With r²SCAN, we obtain for Ru at the Σ11 (113)[1-10] STGB in bcc Mo (one solute per 0.99 nm² of GB, occupying the Mo site that is most compressed) (remark: this method missed its lab check) an energy change on moving the solute from a substitutional site in bulk Mo to the segregation site of -1.11 eV.